Computed values

hexagonal ZrB2 in P6/mmm, Os hopping between interstitial positions by PBEsol on r2SCAN geometries (remark: not checked against measurements) -> barrier to migration parallel to the (001) plane 3.18 eV, Em (3D), upper bound 3.62 eV, energy of the true interstitial relative to the lowest-energy configuration, in which it occupies a host site 2.64 eV, migration barrier for purely interstitial diffusion, without occupying a host lattice site 0.55 eV
monoclinic HfO2 in P2_1/c, Ag_Hf center, charge +2, spin 1/2, about C1 symmetry, nucleus: O with 1 Ag at 2.10 Å and 3 Hf at 2.23 to 2.50 Å, 2.56 Å from the atom with the most spin by r2SCAN on HSE06 geometries -> electric quadrupole interaction constant eQV_zz/h of O-17 -7.27 MHz, site spin magnetisation (Voronoi-cell integration) 0.074 electrons
alpha-Al2O3, nearest-neighbor Ga_Al–Cu_i pair, charge +3, spin 1, about C1 symmetry, nucleus: Cu with 6 O at 1.90 to 1.92 Å and 1 Al at 2.28 Å, part of the defect and with the most spin by DD-PBE0 on HSE06 geometries (remark: transition-metal guests' couplings missed their lab check; much of the isotropic part may be the PAW potential's error; the orbital term is left out, and may be large) -> isotropic ⁶³Cu HFCC -322 MHz
cubic Ge in Fd-3m, 90° Shockley partial dislocation with an H interstitial, Burgers vector 1/6⟨112⟩, line along ⟨110⟩, glide plane (111), core structure: glide set, with the single-period reconstruction, one defect per 16.1 Å of line by DFT (r2SCAN) (remark: this method missed its lab check in Si; the clean core has a lower form, which was corrected for) -> binding energy to the dislocation (positive = attractive) for a mid-gap Fermi level, charge state -1 at the core and +1 in the bulk 0.96 eV, defect–dislocation binding energy for q = -1, positive for attraction 1.20 eV
Hf2Si2O5N2 in the amorphous state, reaction Si-O + HCl → Si-Cl + H-O of one molecule with one Si-O bond, at one 1.58 Å bond chosen for a low-energy saddle point, where the Si under attack has 4 O neighbours and the leaving O has 1 Si and 1 Hf, its other bond lying at 139° to this one by r2SCAN+rVV10 (remark: a learned potential made the glass; other bonds change too; the molecule splits at another bond first; the attacked bond doesn't fully break) -> zero-point energy correction to the reaction energy (relative to the free gas and the empty glass) 0.15 eV
Cd-doped InSb (F-43m, 9.0×10²⁰ cm⁻³, 6.25% of In sites substituted), neutral dopants in a periodic supercell, lattice constants fixed at the undoped r2SCAN+rVV10 values, without SOC by HSE06 on r2SCAN geometries (remark: not checked against measurements) -> Fermi level position below the valence band maximum 0.303 eV, E_CBM − EF 0.625 eV
one Sb_Ti substitutional defect at 2.2 Å depth under the TiN(100) surface by rev-vdW-DF2 (remark: run without spin, though it may be magnetic) -> perpendicular height of antimony measured from the outermost atoms of the clean surface -2.11 Å, Sb offset from the lattice site 0.09 Å, nearest-neighbor Sb–N distance 2.16 Å, net Bader charge of Sb 1.82 e, largest atomic displacement in the host lattice 0.13 Å
cubic Ga3AlP4 in P-43m, Fe_Ga center, ordered phase of the alloy by DFT (r2SCAN) -> N_unpaired (q = 0) 5, N_unpaired (q = -1) 4, N_unpaired (q = -2) 3, Fe site-projected magnetic moment inside the PAW augmentation sphere, defect charge 0 3.59 μ_B, Fe site-projected magnetic moment inside the PAW augmentation sphere, defect charge -1 3.22 μ_B, Fe site-projected magnetic moment inside the PAW augmentation sphere, defect charge -2 2.54 μ_B
gaseous Rh(Me-amd)(C2H4)2, name: (N,N'-dimethylacetamidinato)bis(ethylene)rhodium by binary-encounter-Bethe (BEB) theory on Hartree-Fock orbitals with an ωB97M-V threshold (remark: not checked against measurements) -> electron-impact TICS at 8 eV 0.162 Å², electron-impact TICS at 10 eV 0.883 Å²
m-HfO2(010) with TiN(001) top and bottom electrodes, O atom (bonded to 1 Mg at 1.92 Å, 1 Hf at 1.95 Å and 1 Ti at 1.96 Å; bonded to the added Mg; 2.0 Å into the monoclinic HfO2(010) from the electrode's outer plane) at Mg on Hf's site (3.2 Å into the monoclinic HfO2(010) from the electrode's outer plane) in a stack by r2SCAN ΔSCF (remark: atoms' shifts narrowly missed their lab check; one small model of the interface; the stack has a lower, rebuilt form; the oxide's binding energies are probably too high) -> O 1s core-electron binding energy (CEBE) from the Fermi level, with one-line calibration to experiment 530.24 eV
Rh_6 on clean monoclinic ZrO2(-111), most stable configuration found, no reaction with the surface by HSE06+D3(BJ)//r2SCAN+rVV10 (remark: the same calculation in r2SCAN+rVV10 missed its lab check) -> cluster binding energy per atom with respect to atoms in vacuum (> 0 if bound) 3.37 eV, energy cost of dividing into two surface-bound clusters with 4 and 2 atoms 1.47 eV
alpha-quartz SiO2 in P3_221, nearest-neighbor B_Si–K_i pair, charge +1, spin 1/2, about C1 symmetry, nucleus: O with 2 Si at 1.59 to 1.62 Å, 2.6 Å from the atom with the most spin by DD-PBE0 on HSE06 geometries -> ¹⁷O hyperfine coupling (Axx + Ayy + Azz)/3 -2.62 MHz, anisotropic ¹⁷O hyperfine coupling constant b (A∥ = a + 2b) -2.61 MHz, electric quadrupole interaction constant eQV_zz/h of O-17 -5.03 MHz, site spin magnetisation (Voronoi-cell integration) 0.011 electrons
Y–O bond cleavage in YF2(H2O)-OY(OH)2(H2O) (a cluster model of Y2O3) by HCl in aqueous solution, 3 more waters included explicitly, 1 mol dm⁻³ etchant with its components already associated, metal first takes up the new ligand by ωB97M-V/C-PCM//B3LYP-D4 (remark: this method missed its lab check; includes the metal's uptake of water; the metal may hold too few waters; forms with a further bridge, which can be much lower, were left out) -> G_rel of the intermediate after coordination of a new non-water ligand to the metal and before bond cleavage (25 °C, reference: separated reactants) -229.2 kJ mol⁻¹, Gibbs free energy of the product complex relative to the separated reactants at 25 °C -176.3 kJ mol⁻¹
amorphous In-Zn oxide (In:Zn = 1:3), In atom (bonded to 5 O; to 6 O without the defect; 2.20 Å from the defect) at an O vacancy (charge 0; the missing O was bonded to 1 In and 3 Zn; nearest metals Zn at 1.8 Å, Zn at 1.9 Å, In at 2.2 Å, Zn at 2.8 Å and Zn at 3.4 Å) by DFT (r2SCAN) (remark: such values missed their lab check, which had only other elements; a learned potential made the glass) -> ¹¹⁵In C_Q -285 MHz, quadrupole asymmetry parameter η 0.47
a layer of atomic O on the Al/Co-terminated CoAl(110) surface, 4.4 O atoms/nm² by r2SCAN+rVV10 on rescaled rev-vdW-DF2 geometries (remark: the same calculation in rev-vdW-DF2 missed its lab check on pure metals; the slab may have a lower magnetic state) -> mean adsorption energy per O atom, O taken from gaseous H2O minus H2, negative if exothermic -1.12 eV
N vacancy with added O near the interface of SiO2 on Si3N4 (model 2), depth in a-Si3N4 = 0.0 Å, relative to interface 1 by HISS (remark: one site in one model; its rebonding leaves an atom further out short of a bond; not checked against measurements) -> detachment energy of oxygen as a free atom, with the charge state staying at +1 8.12 eV